Computed values

Task: estimate the r2SCAN shifted to the HSE06 gap+SOC result for Ba4BiO15ScTi4 in Cmmm.
Answer: refractive index at 589 nm (along a) 2.48, refractive index at 589 nm (along b) 2.50 and refractive index at 589 nm (along c) 2.49

Q: What does r2SCAN+rVV10 give for 2H graphite (carbon)?
A: The permittivity at 633 nm (ε1) is 4.7 and the permittivity at 633 nm (ε2) is 5.8.

Task: estimate the DFT (r2SCAN) result for AlNi5 in C2/m.
Answer: elastic constant (C11) 326 GPa, elastic constant (C12) 178 GPa, elastic constant (C13) 111 GPa, elastic constant (C22) 278 GPa, elastic constant (C23) 162 GPa and elastic constant (C33) 334 GPa

Q: What does r2SCAN shifted to the HSE06 gap give for KLuO8S2 in R-3?
A: The refractive index at long wavelengths is 1.61, the electronic permittivity is 2.58, the refractive index at 589 nm is 1.62, the birefringence at long wavelengths is 0.012, the birefringence at 589 nm is 0.013 and the Abbe number is 76.